the study of a defect in DD-RSH-CAM (with r²SCAN+rVV10's lattice and size correction) run on SrBiO₂Cl (Cmcm), interstitial hydrogen finished: EC − ED of interstitial hydrogen (DD-RSH-CAM) = 1.67 eV, acceptor charge transition level (CTL) of the defect above EV in DD-RSH-CAM = 3.94 eV, deepest defect level from the nearest band edge (DD-RSH-CAM) = 1.67 eV, DD-RSH-CAM formation energy of H_i⁺ at the VBM referenced to H₂ gas = -1.91 eV
the study of a defect in DD-RSH-CAM (with r²SCAN's lattice and size correction) run on Li2CdGeO4 (Pmn21), interstitial H finished: EC − ED of interstitial hydrogen (DD-RSH-CAM) = 0.43 eV, acceptor charge transition level (CTL) of the defect above EV in DD-RSH-CAM = 5.72 eV, deepest defect level from the nearest band edge (DD-RSH-CAM) = 0.43 eV, DD-RSH-CAM formation energy of H_i⁺ at the VBM referenced to H₂ gas = -3.49 eV
a hydrogen-like model (on r²SCAN+rVV10's band mass) run on BiIn₂O₃F₃ (P2₁/c), interstitial hydrogen (remark: a hydrogen-like estimate) finished: EC − ED of interstitial hydrogen (DD-RSH-CAM) = 0.02 eV, deepest defect level from the nearest band edge (DD-RSH-CAM) = 0.02 eV
the study of a defect in DD-RSH-CAM (with r²SCAN+rVV10's lattice and size correction) run on SrCd₂As₆O₁₈ (R-3m), interstitial hydrogen finished: EC − ED of interstitial hydrogen (DD-RSH-CAM) = 0.47 eV, deepest defect level from the nearest band edge (DD-RSH-CAM) = 0.47 eV, DD-RSH-CAM formation energy of H_i⁺ at the VBM referenced to H₂ gas = -3.88 eV
the study of a defect in DD-RSH-CAM (with r²SCAN+rVV10's lattice and size correction) run on AsON (I2₁2₁2₁), interstitial hydrogen finished: EC − ED of interstitial hydrogen (DD-RSH-CAM) = 1.92 eV, acceptor charge transition level (CTL) of the defect above EV in DD-RSH-CAM = 4.03 eV, deepest defect level from the nearest band edge (DD-RSH-CAM) = 1.92 eV, DD-RSH-CAM formation energy of H_i⁺ at the VBM referenced to H₂ gas = -2.82 eV
a hydrogen-like model (on r²SCAN+rVV10's band mass) run on orthorhombic CaSnO₃, interstitial hydrogen (remark: a hydrogen-like estimate) finished: EC − ED of interstitial hydrogen (DD-RSH-CAM) = 0.02 eV, deepest defect level from the nearest band edge (DD-RSH-CAM) = 0.02 eV